{"compound": "Co4CdIn3", "space_group": "#123", "method": "PBEsol+SOC", "DOS within ~0.2 eV of EF [states/eV per atom]": 0.643}
{"compound": "Zr4TaN4", "space_group": "#87", "system": "+2% isotropic strain within the (001) plane", "method": "PET-OMat-S (machine-learned potential)", "E_strain [meV per atom]": 14.33, "⟨σ∥⟩ (tension positive) [GPa]": 8.359}
{"compound": "SrPdSb", "space_group": "#194", "method": "OFR2", "DOS within ~0.2 eV of EF [states/eV per atom]": 0.880}
{"compound": "VCo2Pb", "space_group": "#139", "system": "at the lattice parameters of VCo2Ge", "method": "HSE12s", "remark": "doubtful", "elastic stiffness coefficient c13 [GPa]": 278.2, "elastic stiffness coefficient c33 [GPa]": 290.8, "elastic stiffness coefficient c44 [GPa]": -11.58}
{"compound": "NbZn2Ge", "space_group": "#123", "method": "PET-MAD-S 1.6 (machine-learned potential)", "K0 [GPa]": 122}
{"compound": "Mg3Sn3Se2Te4", "space_group": "#12", "system": "+2% strain applied along the [001] axis", "method": "GGA-PBEsol", "E_strain [meV per atom]": 1.647, "stress along the uniaxial loading direction (positive for tension) [GPa]": 0.972}
{"compound": "MgMnPt2N", "space_group": "#123", "method": "HSE06", "remark": "not the ground state", "magnetization M [Bohr magnetons per atom]": 0.78}
{"compound": "HfMo2Se4Te2", "space_group": "#156", "method": "rev-vdW-DF2", "ΔEf [eV/atom]": -0.65}